First-principles data

- [Pt(C3H2O4)(OH)2(H2O)2] species in an aqueous medium, octahedral, singlet, ligand bound by 2 carboxyl O; ligand, in any protonation state: malonate: ωB97M-V/SMD//B3LYP-D4 with no outer waters minimum WBI of the Pt–O bonds to the ligand's carboxyl donor atoms 0.37, largest platinum–carboxyl oxygen Wiberg bond order 0.51, lowest Pt–OH Wiberg bond index 0.54, largest Pt–O(hydroxo) Wiberg bond index 0.63, smallest WBI between Pt and a coordinated water molecule 0.27, maximum platinum–water bond order (Wiberg) 0.33
- wurtzite ZnO, complex formed by nitrogen on the oxygen site and copper on the zinc site (N_O–Cu_Zn), charge +3, spin 1/2, about Cs symmetry, nucleus: Cu with 2 O at 1.81 Å and 1 N at 1.88 Å, part of the defect, 1.88 Å from the atom with the most spin: r²SCAN on HSE06 geometries (remark: not checked against measurements; may be spin-contaminated) ⁶³Cu quadrupole coupling constant CQ -72.5 MHz
- amorphous In-Ga mixed oxide with a molar In-to-Ga ratio of 1:5, O atom (neighbours Ga at 1.82 Å (which has 4 O), Ga at 1.83 Å (4 O), Ga at 2.08 Å (3 O); 3.13 Å from the defect) at an O vacancy holding one H (charge -1; as H on metal; the missing O was bonded to 4 Ga; nearest metals Ga at 1.4 Å, Ga at 1.8 Å, Ga at 2.3 Å, Ga at 2.5 Å and Ga at 3.3 Å): LAK on r²SCAN geometries (remark: such values missed their lab check; a learned potential made the glass; it may ionize in a larger cell; metals trap two of the electrons, and in HSE06 such forms are almost never as stable as charge +1; the sign means little, as η is near 1) ¹⁷O quadrupolar coupling constant C_Q 4.91 MHz, quadrupolar asymmetry parameter ηQ 0.90
- H_i in the interfacial region of Si2N2O on Si(001), 0.5 Å into Si from interface 1, 1 Si bonds at q = +1, 1 Si bonds at q = -1: HSE06 (remark: one site in one model; this method missed its lab check) isotropic part of the 29Si hyperfine tensor at the atom with the largest spin, charge state 0 -305.8 MHz